Calculated properties

DyTl in #221 by derived from VASP (r²SCAN), and from the RPA on the lowest face (on RPBE's orbitals, with r²SCAN's relaxation) => shear modulus × atomic spacing / surface energy (RPA) 5.69